Computed values

Sc5RbS8 (space group C2/m) by r2SCAN shifted to the HSE06 gap => long-wavelength index of refraction 2.44, optical permittivity ε_opt 5.97, real part of the complex refractive index at 589 nm 2.63, optical anisotropy Δn in the long-wavelength limit 0.116, Δn at 589 nm 0.158, energy at which direct absorption first reaches 1 per micrometre 3.06 eV
C7H8BBrO3 (space group P-1) by r2SCAN+rVV10 shifted to the HSE06 gap => long-wavelength index of refraction 1.74, optical permittivity ε_opt 3.03, real part of the complex refractive index at 589 nm 1.78, optical anisotropy Δn in the long-wavelength limit 0.393, Δn at 589 nm 0.437, V-number 23
TaIrZnO6 (space group P42nm) by r2SCAN shifted to the HSE06 gap => long-wavelength index of refraction 2.76, optical permittivity ε_opt 7.60, real part of the complex refractive index at 589 nm 3.45, optical anisotropy Δn in the long-wavelength limit 0.071, Δn at 589 nm 0.549, energy at which direct absorption first reaches 1 per micrometre 1.57 eV
Bi25O38 (space group P1) by r2SCAN shifted to the HSE06 gap => long-wavelength index of refraction 2.30, optical permittivity ε_opt 5.28, real part of the complex refractive index at 589 nm 2.42, optical anisotropy Δn in the long-wavelength limit 0.020, Δn at 589 nm 0.027, energy at which direct absorption first reaches 1 per micrometre 2.45 eV
CeLaAsO2 (space group I4mm) by r2SCAN shifted to the HSE06 gap with spin–orbit coupling => long-wavelength index of refraction 4.44, optical permittivity ε_opt 19.7, real part of the complex refractive index at 589 nm 1.92, optical anisotropy Δn in the long-wavelength limit 1.279, Δn at 589 nm 0.032, energy at which direct absorption first reaches 1 per micrometre 0.40 eV
stishovite (SiO2) by r2SCAN shifted to the HSE06 gap => long-wavelength index of refraction 1.76, optical permittivity ε_opt 3.09, real part of the complex refractive index at 589 nm 1.77, optical anisotropy Δn in the long-wavelength limit 0.050, Δn at 589 nm 0.051, V-number 110 [experiment: refractive index = 1.81 (stishovite, at 589 nm, mean over directions), size of the birefringence = 0.027 (stishovite, at 589 nm, uniaxial positive); SiO2 (amorphous): electronic permittivity = 2.25]
InNa2O2F (space group Pmmn) by r2SCAN shifted to the HSE06 gap => long-wavelength index of refraction 1.72, optical permittivity ε_opt 2.96, real part of the complex refractive index at 589 nm 1.75, optical anisotropy Δn in the long-wavelength limit 0.051, Δn at 589 nm 0.056, V-number 29
BiY3Na4O8 (space group R-3m) by r2SCAN shifted to the HSE06 gap with spin–orbit coupling => long-wavelength index of refraction 1.97, optical permittivity ε_opt 3.86, real part of the complex refractive index at 589 nm 2.03, optical anisotropy Δn in the long-wavelength limit 0.123, Δn at 589 nm 0.132, V-number 21
Np3BiK4S8 (space group R-3m) by r2SCAN+rVV10 shifted to the HSE06 gap => long-wavelength index of refraction 2.45, optical permittivity ε_opt 6.00, real part of the complex refractive index at 589 nm 2.42, optical anisotropy Δn in the long-wavelength limit 0.358, Δn at 589 nm 0.088, energy at which direct absorption first reaches 1 per micrometre 1.65 eV
RuCoBa2O6 (space group C2/m) by r2SCAN+U shifted to the HSE06 gap => long-wavelength index of refraction 2.46, optical permittivity ε_opt 6.04, real part of the complex refractive index at 589 nm 2.79, optical anisotropy Δn in the long-wavelength limit 0.341, Δn at 589 nm 0.794, energy at which direct absorption first reaches 1 per micrometre 2.42 eV
BiIn2AlS6 (space group C2/c) by r2SCAN+rVV10 shifted to the HSE06 gap => long-wavelength index of refraction 2.59, optical permittivity ε_opt 6.70, real part of the complex refractive index at 589 nm 2.82, optical anisotropy Δn in the long-wavelength limit 0.132, Δn at 589 nm 0.188, energy at which direct absorption first reaches 1 per micrometre 2.80 eV
BiPbNaS3 (space group P21/m) by r2SCAN shifted to the HSE06 gap with spin–orbit coupling => long-wavelength index of refraction 3.32, optical permittivity ε_opt 11.0, real part of the complex refractive index at 589 nm 4.27, optical anisotropy Δn in the long-wavelength limit 0.166, Δn at 589 nm 0.203, energy at which direct absorption first reaches 1 per micrometre 1.35 eV
ScCaTlCl6 (space group P-31c) by r2SCAN+rVV10 shifted to the HSE06 gap => long-wavelength index of refraction 1.78, optical permittivity ε_opt 3.16, real part of the complex refractive index at 589 nm 1.82, optical anisotropy Δn in the long-wavelength limit 0.003, Δn at 589 nm 0.001, V-number 28
ZnTl2Cl4 (space group P21/m) by r2SCAN+rVV10 shifted to the HSE06 gap => long-wavelength index of refraction 1.96, optical permittivity ε_opt 3.85, real part of the complex refractive index at 589 nm 2.02, optical anisotropy Δn in the long-wavelength limit 0.062, Δn at 589 nm 0.068, V-number 25
Rh3MnNa3O8 (space group R-3m) by r2SCAN+U shifted to the HSE06 gap => long-wavelength index of refraction 2.32, optical permittivity ε_opt 5.36, real part of the complex refractive index at 589 nm 2.49, optical anisotropy Δn in the long-wavelength limit 0.407, Δn at 589 nm 0.525, energy at which direct absorption first reaches 1 per micrometre 2.52 eV
InMnO3 (space group P21/m) by r2SCAN+U shifted to the HSE06 gap => long-wavelength index of refraction 2.17, optical permittivity ε_opt 4.72, real part of the complex refractive index at 589 nm 2.27, optical anisotropy Δn in the long-wavelength limit 0.336, Δn at 589 nm 0.419, V-number 14
YTl5F8 (space group I-4) by r2SCAN shifted to the HSE06 gap => long-wavelength index of refraction 1.98, optical permittivity ε_opt 3.93, real part of the complex refractive index at 589 nm 2.05, optical anisotropy Δn in the long-wavelength limit 0.015, Δn at 589 nm 0.019, V-number 19
V2FeAgO7 (space group P-1) by r2SCAN+U shifted to the HSE06 gap => long-wavelength index of refraction 2.24, optical permittivity ε_opt 5.00, real part of the complex refractive index at 589 nm 2.36, optical anisotropy Δn in the long-wavelength limit 0.187, Δn at 589 nm 0.202, energy at which direct absorption first reaches 1 per micrometre 2.79 eV
FeHCl4 (space group P21/m) by r2SCAN+U+rVV10 shifted to the HSE06 gap => long-wavelength index of refraction 1.77, optical permittivity ε_opt 3.13, real part of the complex refractive index at 589 nm 1.85, optical anisotropy Δn in the long-wavelength limit 0.120, Δn at 589 nm 0.167, V-number 12
WFeLaCaO6 (space group P1) by r2SCAN+U shifted to the HSE06 gap => long-wavelength index of refraction 2.26, optical permittivity ε_opt 5.11, real part of the complex refractive index at 589 nm 2.47, optical anisotropy Δn in the long-wavelength limit 0.062, Δn at 589 nm 0.166, energy at which direct absorption first reaches 1 per micrometre 2.12 eV
Zn4B6O13 (space group I-43m) by r2SCAN shifted to the HSE06 gap => long-wavelength index of refraction 1.71, optical permittivity ε_opt 2.92, real part of the complex refractive index at 589 nm 1.72, V-number 68, energy at which direct absorption first reaches 1 per micrometre 5.92 eV, calculated absorption onset relative to the band gap 0.44 eV [experiment: refractive index = 1.7464 (at 589 nm)]
CdLi2O2 (space group P-3m1) by r2SCAN shifted to the HSE06 gap => long-wavelength index of refraction 1.90, optical permittivity ε_opt 3.60, real part of the complex refractive index at 589 nm 1.94, optical anisotropy Δn in the long-wavelength limit 0.031, Δn at 589 nm 0.035, V-number 28
C6H12N4OS (space group P-1) by r2SCAN+rVV10 shifted to the HSE06 gap => long-wavelength index of refraction 1.85, optical permittivity ε_opt 3.43, real part of the complex refractive index at 589 nm 1.95, optical anisotropy Δn in the long-wavelength limit 0.628, Δn at 589 nm 0.797, energy at which direct absorption first reaches 1 per micrometre 3.72 eV
BiAlO3 (space group R-3) by r2SCAN+rVV10 shifted to the HSE06 gap => long-wavelength index of refraction 2.02, optical permittivity ε_opt 4.09, real part of the complex refractive index at 589 nm 2.08, optical anisotropy Δn in the long-wavelength limit 0.068, Δn at 589 nm 0.073, V-number 24
MnBeTlS3 (space group Cmcm) by r2SCAN shifted to the HSE06 gap => long-wavelength index of refraction 2.83, optical permittivity ε_opt 8.00, real part of the complex refractive index at 589 nm 3.14, optical anisotropy Δn in the long-wavelength limit 0.370, Δn at 589 nm 0.588, energy at which direct absorption first reaches 1 per micrometre 1.30 eV
KLiTeCl6 (space group P312) by r2SCAN shifted to the HSE06 gap with spin–orbit coupling => long-wavelength index of refraction 1.96, optical permittivity ε_opt 3.85, real part of the complex refractive index at 589 nm 2.07, optical anisotropy Δn in the long-wavelength limit 0.028, Δn at 589 nm 0.036, V-number 11
KBiMgS3 (space group P21/m) by r2SCAN shifted to the HSE06 gap with spin–orbit coupling => long-wavelength index of refraction 2.42, optical permittivity ε_opt 5.86, real part of the complex refractive index at 589 nm 2.77, optical anisotropy Δn in the long-wavelength limit 0.332, Δn at 589 nm 0.625, energy at which direct absorption first reaches 1 per micrometre 2.31 eV
Cl5F (space group Cm) by r2SCAN+rVV10 shifted to the HSE06 gap => long-wavelength index of refraction 1.83, optical permittivity ε_opt 3.36, real part of the complex refractive index at 589 nm 1.90, optical anisotropy Δn in the long-wavelength limit 0.551, Δn at 589 nm 0.637, V-number 16
Sr4V2O21Se6 (space group Fdd2) by r2SCAN shifted to the HSE06 gap => long-wavelength index of refraction 1.89, optical permittivity ε_opt 3.56, real part of the complex refractive index at 589 nm 1.93, optical anisotropy Δn in the long-wavelength limit 0.012, Δn at 589 nm 0.019, V-number 29
AgBi2CuO2Se2 (space group P-4m2) by r2SCAN shifted to the HSE06 gap => long-wavelength index of refraction 3.23, optical permittivity ε_opt 10.4, real part of the complex refractive index at 589 nm 3.91, optical anisotropy Δn in the long-wavelength limit 0.119, Δn at 589 nm 0.160, energy at which direct absorption first reaches 1 per micrometre 1.39 eV
PdFeCsF6 (space group P312) by r2SCAN+U shifted to the HSE06 gap => long-wavelength index of refraction 1.51, optical permittivity ε_opt 2.28, real part of the complex refractive index at 589 nm 1.53, optical anisotropy Δn in the long-wavelength limit 0.047, Δn at 589 nm 0.056, V-number 36
BiNaSe2 (space group R-3m) by r2SCAN shifted to the HSE06 gap with spin–orbit coupling => long-wavelength index of refraction 3.38, optical permittivity ε_opt 11.4, real part of the complex refractive index at 589 nm 3.94, optical anisotropy Δn in the long-wavelength limit 0.369, Δn at 589 nm 0.495, energy at which direct absorption first reaches 1 per micrometre 1.29 eV